[DFT-PBEsol] SnZnCdO4 (space group Pmma), chlorine at the oxygen position (5-fold site), 12.5% Cl doping: calculated gap between filled and empty levels = 0.000 eV
[r2SCAN+SOC] AuCu5Sn3Bi3 (space group P3m1), neutral Au-on-Sn antisite (site 2 of 3), 36-atom cell: density of states within about 0.4 eV of the Fermi level = 0.364 states/eV per atom